DFT results

Calculations on CaIrSn2 (space group #63) with GGA-PBE yield a net moment of 0.00 μB per atom.
With r2SCAN+U, we obtain for Ba6Fe2O9 (space group #65) a largest atomic moment of 3.73 μB, a magnetisation of 0.00 T and a lead of parallel spins over the best other order of -209 meV per magnetic atom.
With r2SCAN+rVV10, we obtain for Br2ClCsPb (space group #62) a net moment of 0.00 μB per atom.
Calculations on Mn5Rb2Te6 (space group #44) with GGA-PBE yield a largest atomic moment of 3.97 μB, a magnetisation of 0.00 T and a lead of parallel spins over the best other order of -373 meV per magnetic atom.
Calculations on BaH8Ru (space group #119) with r²SCAN yield a volume of 10.4 Å³ per atom.
Calculations on BiLaS3 (space group #62) with GGA-PBE yield a net moment of 0.00 μB per atom.
With PBEsol+DMFT at 600 K, paramagnetic, we obtain for FeSbO4 (space group I41md) (double counting: following, kelvin: 600) a paramagnet's gap by DMFT of 1.8 eV, a paramagnet's largest lasting local moment along one axis by DMFT of 4.7 μB and a largest instantaneous local moment along one axis by DMFT of 4.74 μB.
With r²SCAN, we obtain for IrO6U (space group #148) a density of 7.58 g/cm³, an energy above competing phases of 124 meV/atom, a cohesive energy of 5.56 eV/atom and a states at Fermi level of 0.15 per eV per atom.
With r2SCAN+rVV10, we obtain for strontium cyanate (space group #5) a net moment of 0.00 μB per atom.
With r2SCAN+U+rVV10, we obtain for BrFeMoO4 (space group #129) a volume of 17.6 Å³ per atom.
Calculations on zinc aluminum telluride (space group #115) with r2SCAN+rVV10 yield a volume of 31.4 Å³ per atom.
Calculations on Hf6PtAs2 (space group P-62m) with r²SCAN yield an energy of formation of -0.85 eV per atom.
Calculations on CuB5Se4 (space group I-4) with HSE yield a theoretical band gap of 1.98 eV.
Calculations on molybdenum(III) sulfide (space group #11) with r2SCAN+D4 (remark: the magnetic order is undecided) yield a largest atomic moment of 0.10 μB, a magnetisation of 0.02 T, a size of the spin polarisation at Fermi level of 31 % and a lead of parallel spins over the best other order of 4 meV per magnetic atom.
With r2SCAN+U, we obtain for B2CrO6Ti (space group #148) a volume of 9.1 Å³ per atom.
Calculations on Br5Ir3Se2 (space group #2) with r2SCAN+D4 yield a net moment of 0.00 μB per atom.
With GGA-PBE, we obtain for tin sesquiselenide (space group #62) an energy of formation of -0.38 eV per atom.
With DD-r2SCANH, we obtain for AlK2LiP2 (space group #72) a theoretical band gap of 3.26 eV.
Calculations on AlBiMg2O6 (space group #5) with r²SCAN yield a volume of 11.7 Å³ per atom.
Calculations on I2SSr2 (space group #164) with HSE yield a theoretical band gap of 3.97 eV.
Calculations on Mg3S4Zn (space group #215) (start: r²SCAN) with G0W0@r2SCAN yield a least direct gap by G0W0 from r2SCAN of 4.95 eV and an excess of the least direct gap over the band gap by G0W0 from r2SCAN of 0.00 eV.
With r²SCAN, we obtain for LiO5V4 (space group #71) a largest atomic moment of 1.88 μB, a magnetisation of 0.00 T, a size of the spin polarisation at Fermi level of 0.0 % and a lead of parallel spins over the best other order of -320.2 meV per magnetic atom.
With HSE, we obtain for BrCl2Rb (space group #180) a theoretical least direct gap of 3.29 eV.
Calculations on ScNiC2 (space group P4/nmm) with r²SCAN yield a theoretical band gap of 0.00 eV.